Simulation summary

PbSe(100) with a K₂SnCl₆(100) overlayer; r2SCAN+rVV10 with HSE06 band edges; valence band offset Ev(K₂SnCl₆) − Ev(PbSe) -2.69 eV
SrHfO₃(010) covered by SrTiO₃(100); r2SCAN+rVV10; work of separation per unit area 3.05 J m-2; shortest film–substrate distance 1.92 Å; interfacial dipole 2.21 eV
crystalline Ti/a-HfO₂; r2SCAN with HSE06 band edges (remark: a learned potential made the glass; doubtful); p-type Schottky barrier 4.371 eV
4H-SiC(0001) contacted by Ti(0001), with chlorine in an interstitial site at the interface, at a coverage of 0.76 × 10¹⁴ atoms cm⁻²; r2SCAN (remark: an idealized interface; this method failed its lab check on Si and Ge); change in the conduction-band Schottky barrier with dopant segregation (doped − undoped) 0.00 eV
F-43m ZnS(100) on F-43m GaP(100), fit 2; r2SCAN+rVV10; valence band offset Ev(ZnS) − Ev(GaP) -0.49 eV; vs experimental value: the interface of ZnS with GaP: valence band offset 0.83 eV (GaP's edge is the higher)
interface of Ge with Zn₀.₆₈₇₅Mg₀.₃₁₂₅S₀.₃₁₂₅Se₀.₆₈₇₅, pseudomorphic on GaAs(110); HSE06+SOC; valence band offset Ev(Ge) − Ev(Zn₀.₆₈₇₅Mg₀.₃₁₂₅S₀.₃₁₂₅Se₀.₆₈₇₅) 1.978 eV; computed Eg(Ge) 0.711 eV; computed Eg(Zn₀.₆₈₇₅Mg₀.₃₁₂₅S₀.₃₁₂₅Se₀.₆₈₇₅) 2.807 eV
crystalline Mo3TiC4 on amorphous Al2O3 with 7 O/nm² between them; r2SCAN with HSE06 band edges (remark: a learned potential made the glass; doubtful); p-type Schottky barrier 3.465 eV
interface of InAs₁₋ₓSbₓ (x = 0.25) with AlAs₁₋ₓSbₓ (x = 0.8125), pseudomorphic on GaSb(001); HSE06+SOC; conduction band offset Ec(AlAs₀.₁₈₇₅Sb₀.₈₁₂₅) − Ec(InAs₀.₇₅Sb₀.₂₅) 1.213 eV; valence band offset Ev(InAs₀.₇₅Sb₀.₂₅) − Ev(AlAs₀.₁₈₇₅Sb₀.₈₁₂₅) 0.169 eV; computed Eg(InAs₀.₇₅Sb₀.₂₅) 0.059 eV; computed Eg(AlAs₀.₁₈₇₅Sb₀.₈₁₂₅) 1.441 eV
GaGeTe(0001) covered by Pd(111); r2SCAN+rVV10; shortest film–substrate distance 2.54 Å; interfacial dipole 0.96 eV
ZrS₃(001) covered by TbAs(100); r2SCAN+rVV10 (remark: this method failed a lab check: work of separation); work of separation per unit area 0.46 J m-2
CuAlSe₂(110) with a BeTe(110) overlayer; HSE06 (remark: this method missed its lab check); conduction band offset Ec(BeTe) − Ec(CuAlSe₂) 0.69 eV
Ca₃PN(110) with a GaAs(110) overlayer; r2SCAN+rVV10 with HSE06 band edges; valence band offset Ev(GaAs) − Ev(Ca₃PN) -0.59 eV; conduction band offset Ec(GaAs) − Ec(Ca₃PN) -0.90 eV